Computed values

[r2SCAN+D3(BJ)+SOC] orthorhombic Y3ZrAs4 [Cmmm], Ge_As (next to 4 Y and 2 Zr), sublattice concentration 1/16 (remark: doubtful: it includes the strain energy of another functional's geometry): ΔE_sub = 1.3 eV
[HSE06] MnP-type PdSi, In_Pd, sublattice concentration 1/16 (remark: doubtful: it includes the strain energy of another functional's geometry): ΔE_sub = 3.5 eV
[HSE06] Sc2RhGa8 [Cmmm], Hf substituting for Sc, 1 in 6 (remark: doubtful: it includes the strain energy of another functional's geometry): ΔE_sub = 0.5 eV
[r2SCAN+rVV10] monoclinic KLaSiS4 [P2_1], Ca_K, sublattice concentration 1/4 (remark: doubtful: it includes the strain energy of another functional's geometry): ΔE_sub = 0.6 eV
[HSE06] HfPd6Ag [P4/mmm], Pt substituting for Pd (next to 4 Ag and 8 Pd), 1 in 24: ΔE_sub = 0.1 eV
[r2SCAN+D3(BJ)-ATM] rhombohedral ordered In0.4Al0.6P0.6Sb0.4 [R3m], Mg_In (next to 1 P and 3 Sb), sublattice concentration 1/8: ΔE_sub = -0.7 eV
[r2SCAN+D3(BJ)-ATM+SOC] tetragonal BaZn3Al4 [P4/mmm], Ga_Al, sublattice concentration 1/16 (remark: doubtful: it includes the strain energy of another functional's geometry): ΔE_sub = -0.1 eV
[r2SCAN] orthorhombic ordered Ga0.4Al0.6P0.8Sb0.2 [Imm2], S_P (site 3 of 4), sublattice concentration 1/12: ΔE_sub = 0.5 eV
[HSE06] Y5Co2Pt [Fmmm], Zn substituting for Co, 1 in 8: ΔE_sub = -0.8 eV
[rSCAN] rhombohedral GeAs2Te4 [R-3m], C_As, sublattice concentration 1/8 (remark: doubtful: it includes the strain energy of another functional's geometry): ΔE_sub = 3.4 eV
[PBEsol] rhombohedral SrMg2Pt [R3m], Au_Pt, sublattice concentration 1/8: ΔE_sub = 0.4 eV
[N12] Zn2VO4 [Imma], Li substituting for Zn (4-fold site), 1 in 8 (remark: doubtful: it includes the strain energy of another functional's geometry): ΔE_sub = -1.0 eV
[r2SCAN] stannite Cu2CdGeSe4 [I-42m], Zn_Cu, sublattice concentration 1/8: ΔE_sub = -0.1 eV
[MACE-MPA-0 (machine-learned potential)] bcc W, Na_W, sublattice concentration 1/32: ΔE_sub = 4.0 eV
[vdW-DF-cx] cubic TiW7 [Im-3m], Hf_Ti, sublattice concentration 1/4 (remark: doubtful: it includes the strain energy of another functional's geometry): ΔE_sub = 0.6 eV
[LDA] LiScPdSn [F-43m], Ga substituting for Sn, 1 in 8 (remark: doubtful: it includes the strain energy of another functional's geometry): ΔE_sub = 0.6 eV
[HSE06] Ba2Au4ZnGa3 [C222], Al substituting for Ga (4-fold site), 1 in 9: ΔE_sub = 0.0 eV
[PET-MAD-S 1.6 (machine-learned potential)] Cu2InAlO4 [Pmma], Pb substituting for Cu (site 1 of 2), 1 in 8: ΔE_sub = 1.0 eV
[MACE-MPA-0 (machine-learned potential)] tetragonal MgAs2 [I4_122], Li_Mg, sublattice concentration 1/16: ΔE_sub = -0.1 eV
[r2SCAN+D3(BJ)-ATM] monoclinic ordered Cd0.5Hg0.5S0.5Se0.5 [Cm], As_S (site 1 of 4), sublattice concentration 1/8 (remark: doubtful: it includes the strain energy of another functional's geometry): ΔE_sub = 1.9 eV
[PBEsol] monoclinic Sc5ZrRh6 [C2/m], Ag_Rh (next to 6 Sc and 2 Zr), sublattice concentration 1/18: ΔE_sub = 1.7 eV
[HSE06] tetragonal Ir4InSe8 [I-4m2], Rh_Ir, sublattice concentration 1/8: ΔE_sub = -0.7 eV
[LDA] trigonal ordered Sn0.3125Ge0.4375Si0.25 [P3m1], Sb_Sn (next to 3 Si and 1 Sn), sublattice concentration 1/15 (remark: doubtful: it includes the strain energy of another functional's geometry): ΔE_sub = 0.7 eV
[r2SCAN] monoclinic Y2VO5 [C2/c], In_V, sublattice concentration 1/4: ΔE_sub = 3.0 eV
[MACE-MPA-0 (machine-learned potential)] orthorhombic CrSbSe3 [Pnma], Hg_Sb, sublattice concentration 1/8: ΔE_sub = 0.7 eV
[LDA] hexagonal Sr4OCl6 [P6_3mc], Ba_Sr (10-fold site), sublattice concentration 1/16 (remark: doubtful: it includes the strain energy of another functional's geometry): ΔE_sub = 0.0 eV
[LDA] tetragonal NaLiPo [P4/nmm], Sb_Po, sublattice concentration 1/8 (remark: doubtful: it includes the strain energy of another functional's geometry): ΔE_sub = 1.6 eV
[r2SCAN] monoclinic ordered Cd0.625Hg0.375Se0.5Te0.5 [Pm], Zn_Hg (site 1 of 3), sublattice concentration 1/6: ΔE_sub = -0.9 eV
[r2SCAN+SOC] monoclinic Y4SiPTe2 [P2/m], Sn_Si, sublattice concentration 1/4 (remark: doubtful: it includes the strain energy of another functional's geometry): ΔE_sub = 0.4 eV
[r2SCAN] rhombohedral VMo7 [R-3m], Nb_V, sublattice concentration 1/4: ΔE_sub = 0.1 eV
[LDA] trigonal ordered Rb0.5K0.5SnBi [P3m1], Sb_Bi (site 2 of 2), sublattice concentration 1/8 (remark: doubtful: it includes the strain energy of another functional's geometry): ΔE_sub = -0.2 eV
[PET-OMat-S (machine-learned potential)] rhombohedral Ca2IrRh3 [R-3m], Mn_Ir, sublattice concentration 1/4: ΔE_sub = 0.3 eV